ReOsB3 (P63mc) was studied in r2SCAN, where its shear modulus equals 257 GPa and its Young modulus equals 622 GPa.
SrZn₃Al₂ (Cmmm) was studied in r2SCAN, where its shear modulus equals 44 GPa and its Young modulus equals 107 GPa.
LiGeSi₃As₄ (Pbam) was studied in r²SCAN+rVV10, where its shear modulus equals 17 GPa and its Young modulus equals 44 GPa.
Within r2SCAN, Hf₈C₅ (R-3m) is found to have a shear modulus of 115 GPa and a Young modulus of 283 GPa.